Computed values

With phonons alone in PBEsol, with the spins held in order, at 300 K, we obtain for Fe$_2$CoNi$_8$ in C2/m a phonon-limited electron mean free path at 300 K of 70.2 nm and a phonon-limited electrical resistivity at 300 K of 2.23 micro-ohm cm.
Calculations on Fe$_6$Ga$_2$B in P$\bar{6}$2m with phonons alone in PBEsol, with the spins held in order, at 300 K yield a phonon-limited electron mean free path at 300 K of 9.0 nm and a phonon-limited electrical resistivity at 300 K of 20.71 micro-ohm cm.
With phonons alone in PBEsol, with the spins held in order, at 300 K, we obtain for C15 PrFe2 in Fd-3m (remark: relaxed again to a volume 8% smaller than its try's) a phonon-limited electron mean free path at 300 K of 4.5 nm and a phonon-limited electrical resistivity at 300 K of 39.52 micro-ohm cm.
Calculations on Co$_5$Ni$_7$ in Cmmm with phonons alone in PBEsol, with the spins held in order, at 300 K yield a phonon-limited electron mean free path at 300 K of 70.4 nm and a phonon-limited electrical resistivity at 300 K of 2.00 micro-ohm cm.
With phonons alone in PBEsol, with the spins held in order, at 300 K, we obtain for Fe7Ni5 in Cmmm a phonon-limited electron mean free path at 300 K of 45.8 nm and a phonon-limited electrical resistivity at 300 K of 4.16 micro-ohm cm.
With phonons alone in PBEsol, with the spins held in order, at 300 K, we obtain for Mg$_4$FeRh$_5$ in P4/mmm a phonon-limited electron mean free path at 300 K of 17.2 nm and a phonon-limited electrical resistivity at 300 K of 6.91 micro-ohm cm.
Calculations on Gd$_2$Fe$_3$Ni$_7$ in C2/m with phonons alone in PBEsol, with the spins held in order, at 300 K yield a phonon-limited electron mean free path at 300 K of 12.7 nm and a phonon-limited electrical resistivity at 300 K of 19.40 micro-ohm cm.
Calculations on Sc$_2$Fe$_3$Ga$_4$ in Fmmm with phonons alone in PBEsol, with the spins held in order, at 300 K yield a phonon-limited electron mean free path at 300 K of 4.6 nm and a phonon-limited electrical resistivity at 300 K of 41.45 micro-ohm cm.